Crystal, Space group, Case, Method, Remark, Emission FWHM at 0 K for hole capture in charge state -2 [eV]
monoclinic HfO2, P21/c, "Cr on Hf's site, net spin 3 μB at charge -1 and 4 μB at charge -2", r²SCAN, one vibration describes it poorly; the host also self-traps holes; such values missed their lab check, 0.46